Computed values

When In2Se3 in Imm2 (temperature: 300) is calculated with Boltzmann equation in r2SCAN, the mean lattice thermal conductivity in r2SCAN at 300 K is 2.48 W/(m K). Experiment gives In2Se3 (α) a thermal conductivity of 1.05 W/(m K) (300 K).
When YZn₃N₃ in P6₃/m is calculated with r2SCAN, the electron effective mass is 0.26 m_e.
When LaB₃N₄ in P6̄m2 is calculated with r2SCAN, the volume is 11.2 Å³/atom.
When stannous tungstate in P2₁/c is calculated with r2SCAN, the magnetic moment is 0.00 μB/atom.